When substitutional In on the Mg site (In_{Mg}) in Mg-Pd-Ga compound MgPd2Ga (Fm-3m, no. 225) (1 out of 8) is calculated with DFT-PBEsol, the N(E) within ~0.4 eV of E_F is 0.388 states/eV per atom.
When an erbium dopant on a silver site in chalcopyrite AgAlS₂ (1/8 substitution) is calculated with DFT-PBEsol, the cell length a is 5.708 Å, the c lattice constant is 10.41 Å, the average of the 4 shortest interatomic distances from the doping site is 2.665 Å and the change in cell volume per atom is 2.480 %.